{"formula": "molybdenum monoarsenide", "sg": "I41md", "xc": "PBEsol", "ΔEf [eV atom⁻¹]": -0.26}
{"formula": "Pt2B", "sg": "Pnnm", "xc": "PBEsol", "ΔEf [eV atom⁻¹]": -0.25}
{"formula": "Au3InBiSb", "sg": "Cmmm", "case": "superlattice, 1/1 stacking", "xc": "SG4", "remark": "doubtful: it includes the strain energy of another functional's geometry", "ΔEf [eV atom⁻¹]": -0.02}
{"formula": "AgCuAuI2Br2", "sg": "P-4", "case": "superlattice, 2/2 stacking", "xc": "WC", "ΔEf [eV atom⁻¹]": -0.25}
{"formula": "RbScSeS", "sg": "Pm", "case": "superlattice, 1/1 stacking", "xc": "r2SCAN", "ΔEf [eV atom⁻¹]": -1.92}
{"formula": "Ta2MoWN2", "sg": "P21/m", "case": "superlattice, 2/2 stacking", "xc": "PBEsol", "ΔEf [eV atom⁻¹]": -0.88}
{"formula": "AgAuIn4", "sg": "P-3m1", "case": "superlattice, 4/4 stacking", "xc": "PBEsol", "ΔEf [eV atom⁻¹]": -0.05}
{"formula": "Ca2Pd4SnGeSi2", "sg": "P4mm", "case": "superlattice, 2/2 stacking", "xc": "rMS-RPBEl", "remark": "doubtful: it includes the strain energy of another functional's geometry", "ΔEf [eV atom⁻¹]": -0.74}
{"formula": "MgPtAl", "sg": "P63/mmc", "xc": "LDA", "remark": "doubtful: it includes the strain energy of another functional's geometry", "ΔEf [eV atom⁻¹]": -0.82}
{"formula": "AuAlZn", "sg": "P4/nmm", "case": "3 + 3 superlattice", "xc": "optPBE-vdW", "ΔEf [eV atom⁻¹]": -0.30}
{"formula": "TiCo2AsP", "sg": "P3m1", "case": "superlattice, 1/1 stacking", "xc": "PBEsol", "ΔEf [eV atom⁻¹]": -0.70}
{"formula": "D022 niobium trialuminide", "sg": "I4/mmm", "xc": "HSE06", "ΔEf [eV atom⁻¹]": -0.52}
{"formula": "PtSiGe", "sg": "P4/mmm", "case": "2 + 2 superlattice", "xc": "OFR2", "ΔEf [eV atom⁻¹]": -0.36}
{"formula": "lead zirconate", "sg": "Amm2", "xc": "LDA", "remark": "doubtful: it includes the strain energy of another functional's geometry", "ΔEf [eV atom⁻¹]": -2.79}
{"formula": "CsScO2", "sg": "R-3m", "xc": "OFR2", "ΔEf [eV atom⁻¹]": -2.68}
{"formula": "Pt2InGaSi2", "sg": "P21/m", "case": "2 + 2 superlattice", "xc": "PBEsol", "ΔEf [eV atom⁻¹]": -0.54}